- In4Sn4BiSb3 (P-43m, #215): HSE06 (remark: doubtful: it includes the strain energy of another functional's geometry) mixing energy relative to InSnBi and InSnSb in the F-43m structure -1.469 meV/atom
- In2Sn2BiSb (P-4m2, #115): r²SCAN mixing energy relative to InSnBi and InSnSb in the F-43m structure -1.483 meV/atom